Simulation summary

Task: estimate the DFT-LDA result for Ba5Sb2OTe (space group P4/mmm) (on the lattice of Ba5Sb2OSe).
Answer: theoretical min. direct gap 0.386 eV

Q: What does r²SCAN give for RbGaHf$_2$O$_6$ (space group P4/mmm) (+4.5% (110) biaxial strain, out-of-plane dimension fixed)?
A: The mean nearest-neighbour (NN) spacing is 2.113 Å, the minimum first-shell distance around Ga is 1.904 Å and the maximum distance from Ga to its first-shell neighbors is 1.960 Å.